DFT results

PBEsol gives orthorhombic Mg(OH)$_2$ (Fdd2, #43) (compare: structure) a GGA-PBEsol bandgap E$_g$ of 5.06 eV.

r²SCAN gives orthorhombic CeNi$_4$Si (Cmmm, #65) a mass density of 8.25 g/cm3, an energy above the lowest-energy combination of other phases of -25 meV per atom, an E$_{coh}$ per atom of 5.10 eV atom⁻¹ and a N(E$_F$) of 0.79 per eV per atom.

r²SCAN predicts that tetragonal KGaO$_2$ (P4$_1$2$_1$2, #92) has a formation enthalpy of -2.02 eV atom⁻¹.

r²SCAN gives orthorhombic CrUS$_3$ (Pnma, #62) a magnetic moment of 1.20 μB per atom.

r2SCAN+U, with Eu²⁺ and U = 5 eV gives tetragonal EuYBrF$_4$ (P4/nmm, #129) a bottom of the unoccupied 4f states (r2SCAN+U) of 12.8 eV and an uppermost filled 4f level position calculated with r2SCAN + Hubbard U of 2.1 eV.

r²SCAN gives orthorhombic LiLaSnP$_2$ (Pnma, #62) a mass density of 4.40 g/cm3 and an E$_{coh}$ per atom of 4.05 eV atom⁻¹.

an optimally tuned hybrid with spin-orbit coupling gives orthorhombic Lu(CN$_2$)F (Pmmm, #47) a calculated energy band gap of 6.06 eV.

r²SCAN predicts that rhombohedral Tl$_2$HgF$_6$ (R$\bar{3}$m, #166) has a formation enthalpy of -1.80 eV atom⁻¹.